First-principles data

crystal & case & method & remark & result \\
\hline
bare Ge(100) in the p(2×2) buckled-dimer reconstruction & surface Ge atom (bonded to H and 3 Ge; 0.4 Å below the adsorbate-free surface's top heavy atom) beside reacted GeH4 (split into GeH3 (on Ge) and H (on Ge)), areal coverage of 0.78 per square nanometer & PBEsol ΔSCF on r2SCAN+rVV10 geometries & its lab check passed, but had no case like this; a 3p hole stands in for the 3d one; other products may be lower & core-level Ge 3d5/2 binding energy (from the vacuum level of the adsorbate-free surface, calibrated to one measured line) 33.49 eV; core-level Ge 3d5/2 binding-energy shift (relative to the substrate's own line) -0.34 eV \\
Si$_{0.5}$Ge$_{0.5}$(100)-(2×1) with the dangling bond of every dimer atom saturated by one H & surface Ge atom (bonded to H, Si and Ge, and to O of the adsorbate; level with the adsorbate-free surface's top heavy atom) beside reacted O3 (split into O (on Si) and O2 (on Ge and Si)), areal coverage of 0.82 per square nanometer & r2SCAN ΔSCF on r2SCAN+rVV10 geometries & one random arrangement of the alloy; a 3p hole stands in for the 3d one; other products may be lower & core-level Ge 3d5/2 binding energy (from the vacuum level of the adsorbate-free surface, calibrated to one measured line) 34.49 eV; core-level Ge 3d5/2 binding-energy shift (relative to the substrate's own line) 0.85 eV; initial-state part of the Ge 3d5/2 shift (relative to the substrate's own line) 0.39 eV; final-state (screening) part of the Ge 3d5/2 shift (relative to the substrate's own line) 0.46 eV \\
adsorbate-free Cu(111) & Ge atom (in Ge2H5; bonded to 3 H and Ge) of reacted Ge2H6 (split into Ge2H5 (on Cu) and H (on Cu)), areal coverage of 1.14 per square nanometer & PBEsol ΔSCF on r2SCAN+rVV10 geometries & its lab check passed, but had no case like this; a 3p hole stands in for the 3d one; other products may be lower & core-level Ge 3d5/2 binding energy (from the Fermi level, calibrated to one measured line) 29.65 eV \\
hydroxylated α-Al$_{2}$O$_{3}$(0001) (15.3 bridging OH/nm²) & Ge atom (bonded to 4 F, and to O of the surface) of intact adsorbed GeF4, areal coverage of 0.73 per square nanometer & HSE06 ΔSCF on r2SCAN+rVV10 geometries & its lab check passed, but had no case like this; a 3p hole stands in for the 3d one; less sure, as electrons probably drifted into a level that the hole pulls down & core-level Ge 3d5/2 binding energy (from the vacuum level of the adsorbate-free surface, calibrated to one measured line) 37.50 eV \\